compound & system & functional & remark & result \\
\hline
amorphous In-Ga-Zn oxide (In:Ga:Zn = 5:1:6) & Ga atom (neighbours O at 1.85, 1.86 and 1.93 Å; H at 1.58 Å; nearest metal In at 3.05 Å; 1.58 Å from the defect) at an O vacancy holding one H (charge +1; as H on metal; the missing O was bonded to 2 In and 1 Ga; nearest metals Ga at 1.8 Å, In at 2.5 Å, In at 2.5 Å, Zn at 3.2 Å and In at 3.6 Å) & LAK on r2SCAN geometries & such values missed their lab check; a learned potential made the glass & quadrupole coupling C_Q of ⁷¹Ga -20.2 MHz; field-gradient asymmetry η 0.79 \\
F-terminated amorphous HfO2 (6.7 F nm⁻²) & F atom (bonded to B) of intact adsorbed BF3, adsorbate coverage of 0.84 per nm² & r2SCAN ΔSCF on r2SCAN+rVV10 geometries & not checked against measurements; one small patch, and a learned potential made the glass; the surface is metastable, as it has a lower form & core-level F 1s binding-energy shift (relative to F bonded to B in gaseous BF3) -3.02 eV; initial-state part of the F 1s shift (relative to F bonded to B in gaseous BF3) -1.49 eV; final-state (screening) part of the F 1s shift (relative to F bonded to B in gaseous BF3) -1.53 eV \\
zinc-blende BAs & (Si_B + H_i) complex, charge 0, C3v symmetry, local vibrational mode: the highest of 4, mainly a stretch of Si-H & HSE06 at r2SCAN's lattice & - & harmonic wavenumber (64-site cell, one k-point) 1887 cm-1 \\
quartz-type GeO2 & (Hf_Ge + N_O) complex, spin-1 center in the +1 charge state, symmetry close to C1 & PBEsol on HSE06 geometries & such values missed their lab check; not corrected for spin contamination; values under 150 MHz may be the supercell's & zero-field splitting D (spin-spin part only) 45860 MHz; size of the zero-field splitting E (spin-spin part only) 8 MHz \\